First-principles data

At the r2SCAN+rVV10 level, the etch step F2(g) → F (on a further Si and a further Si) + F (on a further Si), with the surface's Si-Si parted (the first reaction of F2 near the Sn-Si back bond of (*Si)SnF3; once the site has reacted with 2 F2; Sn in place of the reacting Si atom) on F-terminated Si(100)-(2×1) (one F per dimer atom) (1.18 nm² surface cell) (remark: not checked against measurements) shows an adsorption energy before reaction (negative if bound) of -0.17 eV and a reaction energy (from the separated reactants to the product) of -5.85 eV.
According to r2SCAN+rVV10, the reaction O-H* + MoOCl4 → O-MoCl4(OH)* (addition across a double bond) on α-cristobalite SiO2(101) with 4.9 single silanols per nm² (1.63 nm² cell) (remark: not checked against measurements) has an adsorption energy before reaction (negative if bound) of -0.94 eV and a reaction energy (from the separated reactants to the product) of -0.40 eV.